DFT results

Cu2ScAlSe4 (I-42m), ε_biax = +0.5% in the (001) plane
functional: DFT (r2SCAN)
volume per atom: 23 Å3/atom